Computed values

We ran PBEsol+U on tetragonal AgO4VZn(100) in I-4, #82 (10.1 Å film) (remark: doubtful: it includes the strain energy of another functional's geometry) and found that its E_surf is 0.55 J m-2.
We ran DFT-PBEsol on monoclinic Pt3Sn4(110) in C2/m, #12 (8.0 Å film) and found that its E_surf is 1.14 J m-2.
We ran mBEEF on the (010) surface of CrPdAs in Pnma (7.5 Å film) (remark: doubtful: it includes the strain energy of another functional's geometry) and found that its E_surf is 1.12 J m-2.
When the (010) surface of CoAl2TeO8 in Cmmm (9.5 Å film) is calculated with PET-OMat-S (machine-learned potential), the E_surf is 0.47 J m-2.
We ran DFT-PBEsol on tetragonal Ga2Ge4Ir4Sr(001) in I-42m, #121 (8.9 Å film) and found that its E_surf is 1.77 J m-2.
We ran PET-MAD-S 1.6 (machine-learned potential) on hexagonal BeNaP(11-20) in P63/mmc, #194 (7.3 Å film) and found that its E_surf is 1.04 J m-2.
We ran r2SCAN+SOC on hexagonal AuLa2Si2Zn(11-20) in P-6m2, #187 (4.3 Å film) and found that its E_surf is 1.26 J m-2.
We ran DFT-HSE06 on orthorhombic Al2AuGaLa(100) in Imm2, #44 (6.5 Å film) (remark: doubtful: it includes the strain energy of another functional's geometry) and found that its E_surf is 1.24 J m-2.
We ran vdW-DF3-opt2 on tetragonal HfIr3Sc2(110) in P4/mmm, #123 (6.6 Å film) (remark: doubtful: it includes the strain energy of another functional's geometry) and found that its E_surf is 2.10 J m-2.
When orthorhombic As4Sc5Se(010) in Immm, #71 (10.8 Å film) is calculated with MACE-MPA-0 (machine-learned potential), the E_surf is 0.70 J m-2.
We ran DFT-r2SCAN on tetragonal CdFrP(100) in P4/nmm, #129 (20.2 Å film) and found that its E_surf is 0.40 J m-2.
When tetragonal PdSn4(101) in P4/nbm, #125 (8.5 Å film) is calculated with PET-OMAD-S (machine-learned potential), the E_surf is 0.63 J m-2.
When the (101) surface of CrNi5 in P4/mmm (9.5 Å film) is calculated with SevenNet-l3i5 (machine-learned potential), the E_surf is 2.44 J m-2.
When tetragonal Ag3Sc2(110) in I4/mmm, #139 (7.4 Å film) is calculated with DFT-HSE06 (remark: doubtful: it includes the strain energy of another functional's geometry), the E_surf is 1.21 J m-2.
When the (10-10) surface of Cu2Si in P-62m (15.9 Å film) is calculated with DFT-HSE06 (remark: doubtful: it includes the strain energy of another functional's geometry), the E_surf is 1.13 J m-2.
When the (110) surface of Zr3In2Al in P4/mmm (6.5 Å film) is calculated with DFT-HSE06 (remark: doubtful: it includes the strain energy of another functional's geometry), the E_surf is 1.50 J m-2.
We ran BEEF-vdW on hexagonal Ge6HfNi6(10-11) in P6/mmm, #191 (3.8 Å film) (remark: doubtful: it includes the strain energy of another functional's geometry) and found that its E_surf is 1.25 J m-2.
When tetragonal Ni2PdTi3(110) in P4/mmm, #123 (7.9 Å film) is calculated with DFT-PBEsol, the E_surf is 1.98 J m-2.
We ran PET-MAD-S 1.6+D3(BJ) (machine-learned potential) on cubic IrTaZn2(110) in F-43m, #216 (13.1 Å film) (remark: doubtful: the cells may differ in a second way, such as a distortion that only some of them made, so their differences needn't come from the stated change) and found that its E_surf is 1.89 J m-2.
We ran vdW-DF3-opt2 on the (11-20) surface of RhAuSn2 in P-3m1 (10.4 Å film) (remark: doubtful: it includes the strain energy of another functional's geometry) and found that its E_surf is 1.14 J m-2.
When the (101) surface of Cu2SiSe4 in I-42m (18.9 Å film) is calculated with DFT-PBEsol, the E_surf is 0.34 J m-2.
We ran DFT-HSE06 on orthorhombic BaBi2O6(010) in Fddd, #70 (6.1 Å film) and found that its E_surf is 0.72 J m-2.
When the (110) surface of TiFe2Al in Fm-3m (6.1 Å film) is calculated with DFT-r2SCAN (remark: doubtful), the E_surf is 2.18 J m-2.
We ran DFT-HSE06 on orthorhombic Al2Ca3Si2(010) in Immm, #71 (6.7 Å film) (remark: doubtful: it includes the strain energy of another functional's geometry) and found that its E_surf is 0.97 J m-2.